First-principles data

| Crystal | Symmetry | System | Theory | Result |
|---|---|---|---|---|
| rhombohedral Mg₂Pb₃S₃Se₂ | R3m | - | r²SCAN | formation enthalpy -0.99 eV per atom |
| tetragonal BaGe₂PdSi | I4mm | - | GGA-PBEsol | elastic stiffness coefficient c33 134.7 GPa; elastic stiffness coefficient c44 53.00 GPa; Poisson's ratio (Voigt–Reuss–Hill average) 0.275; aggregate compressional wave velocity V_P 4.606 km s⁻¹; shear sound speed (polycrystalline) 2.565 km s⁻¹; Debye temperature Θ_D from the average sound velocity 311.0 K |
| epsilon1-Cu₃Ge | - | uniaxially strained by -1% along [001] | r²SCAN | atomic volume 12.3 Å3/atom |
| orthorhombic intermetallic TaIrNi | Imm2 | - | r2SCAN+rVV10 | calculated VBM–CBM gap 0.00 eV |
| trigonal BaSi2 | P-3m1 | -0.75% biaxial strain in the (0001) plane | PBEsol+D3 | electronic DOS in a window of about ±0.2 eV centered on the Fermi energy 0.350 states/eV per atom; average Fermi velocity 6.073 10⁵ m/s; strain-induced change in total energy 1.090 meV/atom; avg. in-plane stress (+ = tension) -1.055 GPa |
| BaNiGe | P4/nmm | - | GGA-PBEsol | formation enthalpy -0.50 eV per atom |
| rhombohedral GeTe₂Zn | R3m | - | DFT-LDA | calculated VBM–CBM gap 0.80 eV |
| hexagonal intermetallic Mg₆RuIn₂ | P-62m | - | GGA-PBEsol | formation enthalpy -0.06 eV per atom |